First-principles data

OH-terminated α-cristobalite SiO2(101) with 4.9 single Si-OH groups per nm², band of the C-C stretch of CH bonded to two C and Hf (the lower in wavenumber of 2 such; one mode per cell) at the reacting site after the step O-Hf(C5H5)(NMe2)2* → O-HfH(C5H5)(NMe2)* + MeN=CH2 (earlier: HfCp(NMe2)3 binds at O-H and loses NMe2 as HNMe2), 1.6 nm² supercell | rev-vdW-DF2 (remark: such values missed their lab check in r2SCAN+rVV10; the product may have lower forms) | harmonic wavenumber: 1124 cm-1